Simulation summary

HSE06 + SOC run on interface of GeSn (Sn fraction 0.09375) with GaAs on GaAs(110) finished: hole barrier from the first layer into the second = 0.793 eV, calculated first layer's gap = 0.366 eV, calculated second layer's gap = 1.304 eV
HSE06 + SOC run on interface of InGaSb (In fraction 0.4375) with MgTe on CdSe0.25Te0.75(110) (remark: a layer has next to no gap) finished: hole barrier from the first layer into the second = 1.635 eV, calculated first layer's gap = -0.078 eV, calculated second layer's gap = 3.019 eV
a dielectric-dependent hybrid + SOC run on CaSnO3/KNb0.5Sb0.5O3 on KSbO3(001) finished: hole barrier from the first layer into the second = -0.300 eV, calculated first layer's gap = 4.942 eV, calculated second layer's gap = 4.620 eV
HSE06 + SOC run on Al0.8125Ga0.1875P/ZnS0.8125Se0.1875 on ZnS0.8125Se0.1875(110) finished: hole barrier from the first layer into the second = 0.603 eV, calculated first layer's gap = 2.166 eV, calculated second layer's gap = 3.086 eV
HSE06 + SOC run on Al0.1875Ga0.8125N/Al0.875Ga0.125N on AlN(0001) (remark: this method failed a lab check: barrier for holes) finished: hole barrier from the first layer into the second = 0.688 eV
a dielectric-dependent hybrid + SOC run on interface of BaTiO3 with Ba0.5Sr0.5HfO3 on Ba0.5Ca0.5HfO3(001) finished: hole barrier from the first layer into the second = 0.833 eV, calculated first layer's gap = 3.048 eV, calculated second layer's gap = 6.009 eV
a dielectric-dependent hybrid + SOC run on interface of KTa0.5Sb0.5O3 with LaGa0.5Sc0.5O3 on GdScO3(001) finished: hole barrier from the first layer into the second = -0.473 eV, calculated first layer's gap = 5.156 eV, calculated second layer's gap = 6.584 eV
a dielectric-dependent hybrid + SOC run on interface of BaHf0.5Sn0.5O3 with LaScO3 on BaHf0.5Sn0.5O3(001) finished: hole barrier from the first layer into the second = -0.485 eV, calculated first layer's gap = 6.440 eV, calculated second layer's gap = 5.989 eV
HSE06 + SOC run on interface of Hg0.125Zn0.875S0.1875Se0.8125 with GaAs on GaAs(110) finished: hole barrier from the first layer into the second = -0.875 eV, calculated first layer's gap = 1.989 eV, calculated second layer's gap = 1.304 eV
HSE06 + SOC run on In0.375Al0.625P/Ge on MgS(110) finished: hole barrier from the first layer into the second = -1.394 eV, calculated first layer's gap = 2.195 eV, calculated second layer's gap = 0.713 eV
a dielectric-dependent hybrid + SOC run on interface of BaZr0.5Ti0.5O3 with BaSn0.25Ge0.75O3 on BaHf0.5Ti0.5O3(001) finished: hole barrier from the first layer into the second = -0.278 eV, calculated first layer's gap = 4.094 eV, calculated second layer's gap = 1.781 eV
HSE06 + SOC run on interface of Al0.5625Ga0.4375As0.625P0.0625Sb0.3125 with Hg0.125Mg0.875S0.125Se0.875 on Hg0.4375Cd0.5625S(110) finished: hole barrier from the first layer into the second = 1.690 eV, calculated first layer's gap = 1.333 eV, calculated second layer's gap = 2.697 eV
a dielectric-dependent hybrid + SOC run on PbTiO3/AgSbO3 on SrTiO3(001) finished: hole barrier from the first layer into the second = 0.506 eV, calculated first layer's gap = 2.410 eV, calculated second layer's gap = 0.999 eV
a dielectric-dependent hybrid + SOC run on interface of β-(In0.125Ga0.875)2O3 with β-Al0.75In0.25GaO3 on β-Ga2O3(001) (remark: this method failed a lab check: barrier for holes) finished: hole barrier from the first layer into the second = 0.036 eV
a dielectric-dependent hybrid + SOC run on interface of SrHfO3 with Sr0.5Pb0.5SnO3 on SrHfO3(001) finished: hole barrier from the first layer into the second = -0.866 eV, calculated first layer's gap = 6.437 eV, calculated second layer's gap = 3.229 eV
a dielectric-dependent hybrid + SOC run on Sr0.5Pb0.5ZrO3/Sr0.5Ca0.5Zr0.75Sn0.25O3 on Sr0.5Ca0.5Zr0.75Sn0.25O3(001) finished: hole barrier from the first layer into the second = 1.464 eV, calculated first layer's gap = 4.151 eV, calculated second layer's gap = 6.423 eV
HSE06 + SOC run on interface of AlN with In0.0625Al0.6875Ga0.25N on AlN(0001) (remark: this method failed a lab check: barrier for holes) finished: hole barrier from the first layer into the second = -0.476 eV